Calculated properties

Crystal  Symmetry  System  Method  Remark  Result
periclase (magnesia)  -  rhenium replacing magnesium, q = -1, defect density 1×10²⁰ cm⁻³, without phonon-carrier scattering  PBEsol (partly with r2SCAN force constants) + T-matrix and Boltzmann transport  the same calculation in r2SCAN missed its lab check on dopants that give free carriers; the defect's scattering is probably a little low  mean phonon scattering rate at 2 THz due solely to defect-induced IFC changes 1.1 ns⁻¹; mean phonon scattering rate at 3 THz due solely to defect-induced IFC changes 6.7 ns⁻¹; mean phonon scattering rate at 4 THz due solely to defect-induced IFC changes 29 ns⁻¹; mean phonon scattering rate at 6 THz due solely to defect-induced IFC changes 150 ns⁻¹; mean phonon scattering rate at 8 THz due solely to defect-induced IFC changes 120 ns⁻¹; mean phonon scattering rate at 12 THz due solely to defect-induced IFC changes 150 ns⁻¹
B3 aluminium phosphide  -  interstitial fluorine, q = -1, defect density 1×10²⁰ cm⁻³, without phonon-carrier scattering  r2SCAN + T-matrix and Boltzmann transport  this method missed its lab check on dopants that give free carriers; the defect's scattering is probably a little low; rough, as an atom is too loosely held to be harmonic  mean phonon scattering rate at 1 THz due solely to defect-induced IFC changes 0.24 ns⁻¹; mean phonon scattering rate at 1.5 THz due solely to defect-induced IFC changes 2.8 ns⁻¹; mean phonon scattering rate at 2 THz due solely to defect-induced IFC changes 160 ns⁻¹; mean phonon scattering rate at 3 THz due solely to defect-induced IFC changes 94 ns⁻¹; mean phonon scattering rate at 4 THz due solely to defect-induced IFC changes 110 ns⁻¹; mean phonon scattering rate at 6 THz due solely to defect-induced IFC changes 60 ns⁻¹
4H-silicon carbide  P6_3mc  iron replacing silicon, polytype 4H, Si h-site, defect charge +2, spin 2S = 2, no carrier-phonon scattering, N_def = 1×10²⁰ cm⁻³  r2SCAN + T-matrix and Boltzmann transport  this method missed its lab check on dopants that give free carriers; the defect's scattering is probably a little low; leaves out scattering by the defect's spin or reorientation  mean phonon scattering rate at 2 THz due solely to defect-induced IFC changes 0.12 ns⁻¹; mean phonon scattering rate at 3 THz due solely to defect-induced IFC changes 0.57 ns⁻¹; mean phonon scattering rate at 4 THz due solely to defect-induced IFC changes 1.7 ns⁻¹; mean phonon scattering rate at 6 THz due solely to defect-induced IFC changes 7.8 ns⁻¹; mean phonon scattering rate at 8 THz due solely to defect-induced IFC changes 38 ns⁻¹; mean phonon scattering rate at 12 THz due solely to defect-induced IFC changes 69 ns⁻¹
cubic boron arsenide  F-43m  interstitial titanium, 1 × 10^20 defects per cm^3, each with charge +1 and 3 unpaired electrons, no phonon scattering by free carriers  HSE06 (partly with r2SCAN force constants) + T-matrix and Boltzmann transport  the same calculation in r2SCAN missed its lab check on dopants that give free carriers; leaves out scattering by the defect's spin or reorientation  mean phonon scattering rate at 1.5 THz due solely to defect-induced IFC changes 0.21 ns⁻¹; mean phonon scattering rate at 2 THz due solely to defect-induced IFC changes 0.72 ns⁻¹; mean phonon scattering rate at 3 THz due solely to defect-induced IFC changes 4.8 ns⁻¹; mean phonon scattering rate at 4 THz due solely to defect-induced IFC changes 34 ns⁻¹; mean phonon scattering rate at 6 THz due solely to defect-induced IFC changes 120 ns⁻¹; mean phonon scattering rate at 8 THz due solely to defect-induced IFC changes 110 ns⁻¹